r²SCAN predicts that Mg$_{5}$Pd$_{4}$Sn intermetallic (P4/mmm) has a first-neighbor distance r(Mg–Pd) of 2.72 Å and a nearest-neighbour spacing d(Sn–Sn) of 3.13 Å. r2SCAN+rVV10 predicts that KBeCl$_{3}$ (potassium beryllium chloride) (C2/m) has an elastic constant C$_{11}$ of 27.4 GPa, an elastic constant C$_{12}$ of 11.6 GPa, an elastic constant C$_{13}$ of 13.2 GPa, an elastic constant C$_{22}$ of 44.0 GPa, an elastic constant C$_{23}$ of 15.3 GPa and an elastic constant C$_{33}$ of 29.4 GPa. r2SCAN+rVV10 gives Li$_{3}$Y$_{2}$NpTe$_{6}$ (lithium yttrium neptunium telluride) (C2/m) a total magnetic moment per atom of 0.3 μ_B/atom. r2SCAN+rVV10 gives Sr2GaSnP (P21/m) an interband part of Im ε(ω) at a photon energy of 3 eV of 9.4 and an interband part of Im ε(ω) at a photon energy of 5 eV of 7.3. r²SCAN gives Ca$_{3}$Co$_{2}$Cu$_{2}$P$_{4}$ (calcium cobalt copper phosphide) (P-3m1) a magnitude of C$_{Q}$(Cu) of 57.9 MHz and a frequency of the uppermost Cu NQR line of 28.9 MHz. r2SCAN+rVV10 predicts that C$_{13}$H$_{12}$Cl$_{2}$N$_{4}$OS (P-1) has an effective mass of electrons of 8.70 m₀. r²SCAN predicts that MoRh$_{2}$Pd intermetallic (Pmmn) has a mean atoms-in-molecules (AIM) charge on Mo of 1.03 e, a mean atoms-in-molecules (AIM) charge on Rh of -0.34 e and a mean atoms-in-molecules (AIM) charge on Pd of -0.36 e. HSE gives Mg$_{2}$SbO$_{2}$(AsO$_{4}$) (Cmcm) a theoretical E$_{g}$ (direct) of 4.39 eV, a theoretical E$_{g}$^SOC of 4.36 eV and a theoretical spin-orbit-corrected direct band-gap energy of 4.37 eV. r²SCAN gives RbNaCd$_{3}$O$_{4}$ (rubidium sodium cadmium oxide) (Cm) a Rb 4p orbital occupancy per atom of 6.0, a centre of gravity of the occupied Rb 4p states with respect to the top of the valence band of -10.11 eV, a Cd 4d orbital occupancy per atom of 9.9, a centre of gravity of the occupied Cd 4d states with respect to the top of the valence band of -6.76 eV, an O 2p orbital occupancy per atom of 5.3 and a centre of gravity of the occupied O 2p states with respect to the top of the valence band of -1.56 eV. r²SCAN predicts that Mg$_{3}$Ga$_{2}$ intermetallic (P4/mbm) has a Re(ε) at 633 nm of -26 and an Im(ε) at 633 nm of 27. r²SCAN gives La$_{12}$Cr$_{5}$C$_{15}$ (lanthanum chromium carbide) (P-62m) a compression modulus of 100 GPa. r²SCAN predicts that MnScInS$_{4}$ (manganese scandium indium sulfide) (Imma) has a PDOS(E$_{F}$) of manganese 3d orbitals per eV per atom of Mn of 0.019, a PDOS(E$_{F}$) of scandium 3d orbitals per eV per atom of Sc of 0.005, a PDOS(E$_{F}$) of indium 5s orbitals per eV per atom of In of 0.002, a PDOS(E$_{F}$) of indium 5p orbitals per eV per atom of In of 0.00 and a PDOS(E$_{F}$) of sulfur 3p orbitals per eV per atom of S of 0.008. r2SCAN+rVV10 predicts that AgCuPSe$_{4}$ (I-4) has an Ag 4d orbital occupancy per atom of 9.8, an occupied Ag 4d band center relative to the Fermi level of -3.70 eV, a Cu 3d orbital occupancy per atom of 9.6, an occupied Cu 3d band center relative to the Fermi level of -2.27 eV, a P 3p orbital occupancy per atom of 3.0 and a Se 4p orbital occupancy per atom of 4.5. r2SCAN+rVV10 predicts that RbBaCrS$_{4}$ (rubidium barium chromium sulfide) (P2$_{1}$/m) has a plasma frequency ω$_{p}$ of 0.63 eV, a v$_{F}$,rms of 1.13 ×10⁵ m/s, an interconnect figure of merit ρλ of 149 ×10⁻¹⁶ Ω m², a minimum plasma frequency of 0.44 eV, a highest plasma frequency ω$_{p}$ in any direction of 0.81 eV and a resistivity × MFP along the best axis of 96.2 ×10⁻¹⁶ Ω m². r2SCAN+U+rVV10 gives HgWCl$_{6}$ (mercury tungsten chloride) (C2/m) a mean atomic volume of 26 A^3/atom. r²SCAN predicts that rhombohedral NaAsF$_{6}$ (R-3) has a mean atoms-in-molecules (AIM) charge on Na of 0.93 e, a mean atoms-in-molecules (AIM) charge on As of 3.28 e and a mean atoms-in-molecules (AIM) charge on F of -0.70 e.